Task: estimate the r2SCAN+rVV10 with HSE06 band edges result for HfSeS on MoSi2N4.
Answer: electron barrier from the lower sheet into the upper -1.18 eV